DFT results

* SnGe4Si (Pm), In substituting for Sn (next to 3 Ge and 1 Si), 1 in 4: rev-vdW-DF2 (remark: doubtful: it includes the strain energy of another functional's geometry) substitution energy 0.3 eV
* Ga4GeSb2Te (I-42m), Sn_Sb defect, 1 in 10: r²SCAN+rVV10 (remark: doubtful) substitution energy 0.8 eV
* MnNi7 (Fm-3m), Fe_Mn defect, 1 in 4: DFT (r2SCAN) substitution energy 0.3 eV
* CdSiP2 (I-42d), Ga_Si defect, 1 in 8: DFT (r2SCAN) substitution energy 0.7 eV